Calculations on K₆CdCl₈ (Fm3̄m) with DFT-PBEsol (remark: doubtful: it includes the strain energy of another functional's geometry) yield an E_f of -1.82 eV atom⁻¹.
With DFT-PBE, we obtain for LuAu₂ (I4/mmm) an E_f of -0.85 eV atom⁻¹.
With DFT-PBEsol, we obtain for CdZn₂O₃ (Cm) an E_f of -1.29 eV atom⁻¹.
Calculations on HfNbO4 (R-3m) with SevenNet-l3i5 (machine-learned potential) yield an E_f of -2.85 eV atom⁻¹.
Calculations on ScInGa₂S₆ (R3) with DFT-PBE (remark: doubtful: it includes the strain energy of another functional's geometry) yield an E_f of -0.82 eV atom⁻¹.
Calculations on TiRe₃S₄Te₄ (R3m) with r²SCAN+SOC (remark: doubtful: it includes the strain energy of another functional's geometry) yield an E_f of -0.58 eV atom⁻¹.
Calculations on zinc-blende GeC with r²SCAN+rVV10 yield an E_f of 0.30 eV atom⁻¹.
With PBE+D3(BJ), we obtain for In7GaTeSe7 (P3m1) an E_f of -0.44 eV atom⁻¹.